Calculated properties

La₂AsSe (space group P4/mmm, no. 123) by r2SCAN → bulk resistivity × MFP, basal plane 20.82 10⁻¹⁶ Ω m², ρ_0λ along c 20.97 10⁻¹⁶ Ω m²
HfTiZrSn (space group P4mm, no. 99), on the lattice of HfTiNbSn by r2SCAN → bulk resistivity × MFP, basal plane 9.186 10⁻¹⁶ Ω m², ρ_0λ along c 18.96 10⁻¹⁶ Ω m²